DFT results

formula  symmetry  theory  result
Zr3Hf3CN5  #10  PBEsol  a 5.581 Å; b 3.212 Å; c lattice constant 7.856 Å; volumetric mass density 10.51 g/cc; average nearest-neighbor distance 2.254 Å; lattice angle β of the conventional cell 90.20 deg
SnNiOF5  #12  PBE+U  a 9.347 Å; b 6.476 Å; c lattice constant 8.268 Å; lattice angle β of the conventional cell 123.0 deg